First-principles data

## amorphous HfO2 surface with 6.7 OH groups per square nanometer, reaction O-H* + InMe3 → O-InMe2* + CH4 (first ligand exchange), 1.19 nm² supercell
r2SCAN+rVV10 results
remark: one patch of a glass that a learned potential made
d_In–O (newly formed bond, final state): 2.18 Å